Simulation summary

## F5 Rb1 Sb1 (No. 1), (211)-oriented surface
r²SCAN+rVV10 results
specific surface energy: 0.29 J/m^2

## spinel CdCr2O4 (Fd-3m), (210) surface
r2SCAN results
remark: may be polar
specific surface energy: 1.81 J/m^2

## hafnium titanium nitride (HfTi$_4$N$_6$) (No. 12), (131)-oriented surface
r2SCAN results
specific surface energy: 1.34 J/m^2

## Cd8 Cu16 Ge1 S8 Se24 Si7 (No. 8), (11$\bar{2}$)-oriented surface
r2SCAN results
specific surface energy: 0.48 J/m^2

## V$_6$CoNi intermetallic (No. 200), (110)-oriented surface, no spin
r2SCAN results
specific surface energy: 3.39 J/m^2

## bismuth gallium niobium oxide (BiGa$_7$Nb$_8$O$_{32}$) (No. 8), (010)-oriented surface
r2SCAN results
specific surface energy: 1.08 J/m^2

## strontium magnesium arsenide (SrMg$_2$As$_2$) (No. 164), (20$\bar{2}$1)-oriented surface
r²SCAN+rVV10 results
specific surface energy: 0.86 J/m^2

## titanium niobium carbide (Ti$_2$NbC$_2$) (No. 15), (11$\bar{1}$)-oriented surface
r2SCAN results
specific surface energy: 2.48 J/m^2

## As1 Ge2 Pd8 (No. 167), (01$\bar{1}$2)-oriented surface
r2SCAN results
specific surface energy: 1.29 J/m^2

## Pt$_2$Al$_3$ intermetallic (No. 164), (01$\bar{1}$1)-oriented surface
r²SCAN+rVV10 results
specific surface energy: 1.57 J/m^2

## Sn15SiH64 (P1), (011) surface
r²SCAN+rVV10 results
specific surface energy: 0.10 J/m^2

## NdCu4Al8(110) slab (#139)
r2SCAN results
specific surface energy: 1.41 J/m^2

## yttrium gallium oxide (Y$_3$GaO$_6$) (No. 36), (221)-oriented surface
r²SCAN+rVV10 results
remark: may be polar
specific surface energy: 1.44 J/m^2

## Hf$_2$AlN MAX phase, (20$\bar{2}$1)-oriented surface
r2SCAN results
specific surface energy: 1.87 J/m^2

## barium technetium oxide (Ba$_3$Tc$_2$O$_8$) (No. 166), (0001)-oriented surface
r2SCAN results
specific surface energy: 0.60 J/m^2

## Zn2TeS (I-42d), (001) surface
r²SCAN+rVV10 results
specific surface energy: 0.67 J/m^2